Simulation summary

With RPBE, we obtain for chalcostibite copper antimony disulfide (Pnma) a highest zone-centre mode frequency (LO/TO splitting included) of 318 cm⁻¹.
Calculations on vanadium aluminum carbide MAX phase (P6₃/mmc) with r²SCAN+rVV10 (remark: the same as without the splitting, since it is a metal in r²SCAN+rVV10) yield a highest zone-centre mode frequency (LO/TO splitting included) of 705 cm⁻¹.
Calculations on pyrochlore yttrium dititanate with r²SCAN0 yield a highest zone-centre mode frequency (LO/TO splitting included) of 821 cm⁻¹.
With PBEsol, we obtain for zinc aluminate spinel a highest zone-centre mode frequency (LO/TO splitting included) of 804 cm⁻¹.
With revPBE, we obtain for tetragonal rutile stannic oxide a highest zone-centre mode frequency (LO/TO splitting included) of 692 cm⁻¹.
Calculations on NaNO2 (Imm2) with r2SCAN yield a highest zone-centre mode frequency (LO/TO splitting included) of 1385 cm⁻¹.
With HSE06+D3, we obtain for rock salt sodium bromide a highest zone-centre mode frequency (LO/TO splitting included) of 221 cm⁻¹ and a long-wavelength LO phonon frequency ωLO of 221 cm⁻¹. In experiments on it, the zone-centre LO phonon is 209 cm⁻¹ (infrared reflectivity oscillator fit).
Calculations on cubic nickel(II) oxide (Fm-3m) with BLYP yield a highest zone-centre mode frequency (LO/TO splitting included) of 403 cm⁻¹ and a long-wavelength LO phonon frequency ωLO of 403 cm⁻¹. In the lab, NiO (Fm-3m) shows a zone-centre LO phonon of 560 cm⁻¹ (298 K, black NiO, infrared).
With r²SCAN0, we obtain for cubic diamond (carbon) a highest zone-centre mode frequency (LO/TO splitting included) of 1390 cm⁻¹. In experiments on it, the zone-centre LO phonon is 1330 cm⁻¹ (diamond).
With r²SCAN0, we obtain for hexagonal copper monosulfide (remark: the same as without the splitting, since it is a metal in r²SCAN0) a highest zone-centre mode frequency (LO/TO splitting included) of 525 cm⁻¹.
With r²SCAN+D4, we obtain for cubic perovskite KTO a highest zone-centre mode frequency (LO/TO splitting included) of 803 cm⁻¹.
With r²SCAN+D3, we obtain for cesium hexaiodostannate double perovskite a highest zone-centre mode frequency (LO/TO splitting included) of 176 cm⁻¹.
With r2SCAN, we obtain for 1T-titanium diselenide (remark: the same as without the splitting, since it is a metal in r²SCAN) a highest zone-centre mode frequency (LO/TO splitting included) of 298 cm⁻¹.
Calculations on hexagonal barium manganite (P6₃mc) with BLYP yield a highest zone-centre mode frequency (LO/TO splitting included) of 632 cm⁻¹.
Calculations on CdSiP2 (I-42d) with PBE0 yield a highest zone-centre mode frequency (LO/TO splitting included) of 518 cm⁻¹.
With PBEsol, harmonic, on the crystal relaxed again in that, we obtain for delafossite copper indium oxide (R-3m) a highest zone-centre mode frequency (LO/TO splitting included) of 698 cm⁻¹.
Calculations on osbornite (titanium mononitride) with AM05 (remark: the same as without the splitting, since it is a metal in AM05) yield a highest zone-centre mode frequency (LO/TO splitting included) of 537 cm⁻¹.
Calculations on trigonal bismuth telluride iodide (P3m1) with r²SCAN+rVV10, harmonic yield a highest zone-centre mode frequency (LO/TO splitting included) of 156 cm⁻¹.
Calculations on CuFeS2 (I-42d) with r²SCAN+D3 (remark: D3 may have made this false; with PBEsol+U's ε∞) yield a highest zone-centre mode frequency (LO/TO splitting included) of 393 cm⁻¹.
With PBE0, we obtain for 3R-copper gallium oxide a highest zone-centre mode frequency (LO/TO splitting included) of 766 cm⁻¹.
With PBE+D3, we obtain for orthorhombic V₄KO₁₀ (Cmcm) (remark: the same as without the splitting, since it is a metal in PBE+D3) a highest zone-centre mode frequency (LO/TO splitting included) of 1047 cm⁻¹.
Calculations on Na2Ti3O7 (P21/m) with HSEsol yield a highest zone-centre mode frequency (LO/TO splitting included) of 995 cm⁻¹.
With PBE0, we obtain for V₂GeC MAX phase (remark: the same as without the splitting, since it is a metal in PBE0) a highest zone-centre mode frequency (LO/TO splitting included) of 684 cm⁻¹.
Calculations on gurimite (barium orthovanadate) with PBE yield a highest zone-centre mode frequency (LO/TO splitting included) of 902 cm⁻¹.
Calculations on PbF2 (Fm-3m) with r2SCAN yield a highest zone-centre mode frequency (LO/TO splitting included) of 329 cm⁻¹ and a long-wavelength LO phonon frequency ωLO of 329 cm⁻¹. When PbF2 (Fm-3m) is measured, the zone-centre LO phonon is 340 cm⁻¹ (fluorite, 100 K).
Calculations on spinel zinc gallate (Fd-3m) with r²SCAN+D3 yield a highest zone-centre mode frequency (LO/TO splitting included) of 717 cm⁻¹.
Calculations on wurtzite beryllia (P6₃mc) with BLYP yield a highest zone-centre mode frequency (LO/TO splitting included) of 1061 cm⁻¹. Experimentally, it has a zone-centre LO phonon of 1095 cm⁻¹ (wurtzite, single crystal, E1).
With revPBE+D3, we obtain for tetragonal sodium thiophosphate a highest zone-centre mode frequency (LO/TO splitting included) of 554 cm⁻¹.
With r²SCAN0, we obtain for LiYF4 (I41/a) a highest zone-centre mode frequency (LO/TO splitting included) of 597 cm⁻¹.
Calculations on matlockite-type bismuth chloride oxide with RPBE (remark: it relaxed far from the starting structure) yield a highest zone-centre mode frequency (LO/TO splitting included) of 500 cm⁻¹.
Calculations on B2 cesium iodide with PBE0 yield a highest zone-centre mode frequency (LO/TO splitting included) of 81.7 cm⁻¹ and a long-wavelength LO phonon frequency ωLO of 81.7 cm⁻¹. When CsI (Pm-3m) is measured, the zone-centre LO phonon is 90 cm⁻¹ (CsCl type).
Calculations on chalcopyrite AgGaS2 (I-42d) with r2SCAN yield a highest zone-centre mode frequency (LO/TO splitting included) of 390 cm⁻¹.